1. orthorhombic CoFeSi (Pnma, No. 62), (010) plane strained biaxially by +2.4%, remaining dimensions unchanged: DFT (PBEsol) total magnetic moment per atom 0.74 μ_B/atom
2. cubic perovskite F3KNi, (001)-plane biaxial strain: +1.5%: DFT (r2SCAN) total magnetic moment per atom 0.00 μ_B/atom
3. tetragonal Fe4MnV5 (P4/mmm, No. 123), (001)-plane biaxial strain: +1.5%: DFT (PBEsol) total magnetic moment per atom 0.29 μ_B/atom
4. orthorhombic Fe3InPt4 (Pmmm, No. 47), constrained to the Fe3Pt4Al lattice: HISS total magnetic moment per atom 1.34 μ_B/atom